Calculated properties

## fluorinated monoclinic HfO2(001), with 7.6 bridging F per nm², surface Hf atom (bonded to 2 F and 3 O, and to 2 F of the adsorbate; 0.8 Å below the adsorbate-free surface's top heavy atom) beside reacted F2 (split into 2 × F (on Hf)), coverage 0.95 per nm²
r2SCAN ΔSCF on r2SCAN+rVV10 geometries results
remark: its lab check passed, but had no case like this; one of several forms of this termination; the surface is metastable, as it has a lower form; its calibration, in a metal, may not carry over; other products may be lower; less sure for a transition metal in a compound
Hf 4f7/2 core ionization energy (relative to the vacuum level of the surface with no adsorbate, calibrated using one experimental peak): 23.34 eV